With vdW-DF-cx, we obtain for MoNiAg2Al6 in Amm2 (-3% uniaxial strain along [100]) a density of states N(E) averaged over approximately EF ± 0.2 eV of 0.362 states/eV per atom.
Calculations on NbAg2 in P6/mmm with r2SCAN yield a c13 of 63.47 GPa, a c44 of 38.81 GPa, a νH of 0.307, a polycrystalline longitudinal elastic wave velocity vl of 4.870 km s⁻¹, a polycrystalline shear wave velocity of 2.570 km s⁻¹ and a θD from elastic constants of 331.9 K.